Computed values

molysite (FeCl3) (space group R-3, rhombohedral), freestanding sheet, 1 layer | optB88-vdW (remark: not the ground state) | largest atomic spin magnetic moment: 3.842 Bohr magnetons
tetragonal AgCeSb2(100) (space group P4/nmm, tetragonal), 6.5 Å film | GGA-PBEsol | magnetic moment: 0.12 μB/atom
WHfSTe3, Ta substituting for Hf in a sheet, 16.7% Ta | GGA-PBE (remark: doubtful) | vacuum work function: 4.80 eV
tetragonal MnLaAs(100) (space group P4/nmm, tetragonal), 8.0 Å film | r²SCAN+rVV10 | magnetic moment: 0.77 μB/atom
trigonal ordered MoS0.5Te1.5 (space group P3m1, trigonal), neutral vacancy on the Te sublattice (V(Te)) (site 2 of 3), 24-atom cell | rVV10 | average outward displacement of the defect's nearest neighbors: -0.103 Å | maximum host-atom displacement Δr_max: 0.127 Å
pyrite-type SiP2(001) (space group Pa-3, cubic), 5.7 Å film | PET-OMat-S (machine-learned potential) | E_surf: 0.42 J m-2
tetragonal SnInAg2 (space group P4/mmm, tetragonal), substitutional Al on the Sn site (Al(Sn)), 25% Al | GGA-PBEsol | density of states N(E) averaged over approximately EF ± 0.4 eV: 0.348 states/eV per atom
tetragonal Ta3B2(100) (space group P4/mbm, tetragonal), 6.2 Å film | GGA-PBE | vacuum work function: 4.15 eV
AlMo2C MAX phase (space group P63/mmc, hexagonal), neutral vacancy on the Al sublattice (V(Al)), 32-atom cell, from the pure elements | WC (remark: doubtful: it includes the strain energy of another functional's geometry) | E_f: 2.62 eV
cubic IrMn2Ge(110) (space group F-43m, cubic), 4.1 Å film | GGA-PBEsol | density of states N(E) averaged over approximately EF ± 0.2 eV: 0.706 states/eV per atom | spin polarisation in the vicinity of the Fermi level: -48.21 % | largest atomic spin magnetic moment: 3.718 Bohr magnetons
orthorhombic AlCuRhNi(110) (space group Pmm2, orthorhombic), 6.4 Å film | GGA-PBEsol | vacuum work function: 4.93 eV
2H-WTe2 (space group P63/mmc), sheet, 4 layers | LDA (VWN) (remark: doubtful) | harmonic mean of the directional hole effective masses: 0.419 mₑ